[HSE] SnSbO4 (Cmmm): calculated band-gap energy = 1.2 eV
[HSE] CrSnIrO6 (P4_2nm): calculated band-gap energy = 1.2 eV
[HSE] Na6InBr8 (Fm-3m): calculated band-gap energy = 0.6 eV
[r²SCAN+rVV10] NaTmBr4 (P2/m) (remark: 4f levels left out): calculated band-gap energy = 3.8 eV